PET-OMat-S (machine-learned potential) predicts that Pb5SnSe6 in P2/m has an energy of formation of -0.54 eV per atom. r²SCAN gives TiCo6Al5 in Cmmm a lattice constant a of 4.018 Å, a lattice constant b of 12.06 Å and a lattice constant c of 5.706 Å. r²SCAN predicts that the Al4Sc5La (1 1 0) surface in P4/mmm, #123 (9.5 Å film) has a work function of 3.43 eV. LDA predicts that a neutral vacancy on the Sn sublattice in SnHgCuAgTe4 in I-4, #82 (32-atom cell, from the pure elements) has a defect formation energy of 2.07 eV. PBEsol gives Zn3HgSe3Te in Pm, #6 an energy of formation of -0.46 eV per atom. MACE-MPA-0 (machine-learned potential) gives a neutral vacancy on the Co sublattice (4-fold site) in NiCo5Se8 in I-4m2, #119 (28-atom cell, from the pure elements) a defect formation energy of 0.29 eV. r²SCAN predicts that a Sb dopant on a Ge site (8-fold site) in HfGe2 in C2/c, #15 (1 in 20) has a lattice constant a of 3.821 Å, a lattice constant b of 15.04 Å, a lattice constant c of 3.776 Å, a mean distance from the doped site to its 8 nearest neighbours of 2.860 Å and a change in volume per atom of 1.648 %. PBEsol predicts that the In4CdP4Se (11-20) surface in R3m, #160 (6.3 Å film) has an electron affinity of 4.60 eV. r²SCAN+rVV10 gives the Ga4NiRu2La (10-10) surface in R-3m, #166 (3.6 Å film) (remark: doubtful: it includes the strain energy of another functional's geometry) a surface energy of 1.67 J/m². r²SCAN+D3(BJ) predicts that RbFr2Sb in P63/mmc, #194 has a volume of 54.1 Å³ per atom. HISS+SOC gives a (110) film of InNiPdY (about 9 Å thick, with Tl for the outermost In) a theoretical band gap of 0.00 eV. r²SCAN+SOC gives the (10-10) surface of Pd3AgCu2 in P-3m1 (9.4 Å film) (remark: doubtful: it includes the strain energy of another functional's geometry) a surface energy of 1.62 J/m². PBEsol predicts that the GaRh2CaGe (1 0 0) surface in P4/nmm, #129 (6.2 Å film) has a surface energy of 1.39 J/m². r²SCAN predicts that a neutral vacancy on the Ti sublattice in Mn2Ti in Fd-3m, #227 (24-atom cell) (remark: doubtful) has a density of states within about 0.4 eV of the Fermi level of 0.977 states/eV per atom, a spin polarisation near the Fermi level of 15.21 %, a net spin moment of the cell of 14.25 μB and a largest spin moment on one atom of 1.880 μB. r²SCAN gives FrRbMnF6 in F-43m a largest spin moment on one atom of 2.574 μB. r²SCAN gives the (110) surface of Nb2MoNi in P4/mmm (6.8 Å film) a work function of 4.55 eV. PBEsol gives SnAuAgS2Te in Cc, #9 a mean electron mass of 0.48 electron masses. vdW-DF3-opt1 gives InTl4Br5 in I4/m, #87 a theoretical band gap of 1.85 eV. HISS predicts that Cu3Ni3Ti2 in R32, #155 has a density of states within about 0.4 eV of the Fermi level of 0.305 states/eV per atom. PBEsol predicts that neutral B at an interstitial site in PdRh8 in I4/mmm, #139 (27-atom cell, Rh-rich) has a defect formation energy of -0.11 eV. r²SCAN+SOC predicts that the Ir3Sc4 (0001) surface in R-3m, #166 (7.3 Å film) has a density of states within about 0.2 eV of the Fermi level of 0.627 states/eV per atom. LDA gives a neutral In-on-As antisite (next to 4 Ga) in In4Ga2P3As3 in P-4m2 (24-atom cell) a largest spin moment on one atom of 0.020 μB. MACE-MPA-0 (machine-learned potential) predicts that Rb5KMo2Se8 in P-42m has a volume of 36.2 Å³ per atom. r²SCAN gives HgMg2Se3 in Cc, #9 a volume of 27.3 Å³ per atom. CAM-B3LYP predicts that Cd6K3Rb3As4P2 in C2/m, #12 has a theoretical band gap of 2.96 eV. HISS predicts that the Zr3Fe2Si4 (0 1 0) surface in C2/m, #12 (7.8 Å film) (remark: doubtful: it includes the strain energy of another functional's geometry) has a surface energy of 1.04 J/m². mBEEF predicts that the (010) surface of Na2ZrSe3 in C2/m (12.0 Å film) has an ionization potential of 6.12 eV. r²SCAN predicts that the AuRh2Zr2 (1 0 0) surface in P4/mbm, #127 (7.3 Å film) (remark: doubtful: the cells may differ in a second way, such as a distortion that only some of them made, so their differences needn't come from the stated change) has a density of states within about 0.2 eV of the Fermi level of 0.693 states/eV per atom. PET-OMat-S (machine-learned potential) predicts that La2AuGe in Fm-3m has a shear modulus (Hill average) of 17.75 GPa, a Young's modulus (Hill average) of 48.46 GPa, an elastic constant C11 of 85.43 GPa, an elastic constant C12 of 47.06 GPa, an elastic constant C44 of 16.85 GPa and a Poisson's ratio (Hill average) of 0.365. TASK gives the HfB (0 0 1) surface in Cmcm, #63 (11.2 Å film) a density of states within about 0.2 eV of the Fermi level of 0.436 states/eV per atom. PBEsol gives ZrHfSc6O12 in Pm, #6 a longitudinal speed of sound in a polycrystal of 7.640 km/s, a transverse speed of sound in a polycrystal of 4.102 km/s and an elastic Debye temperature of 616.0 K. r²SCAN predicts that a neutral Na vacancy in RbNaO in P4/nmm (24-atom cell, from the pure elements) has a defect formation energy of 2.50 eV.